Formula  Case  Method  Remark  Nd solution energy with hexagonal Nd2O3 as source and monoclinic ZrO2 as sink [eV per Nd]  Change in E_vac(dopant side) − E_vac(far side) due to doping [eV]
isolated slab with 6 metal-atom layers built from bulk ferroelectric Pca21 ZrO2 in the (100) orientation  c as the polar axis, adsorbate-free 1×2 supercell of area 51 Å² containing 2 Nd_Zr and 1 V_O, dopants in the second cation layer from the surface  LDA on r2SCAN+rVV10 geometries  not checked against measurements  0.464  -0.62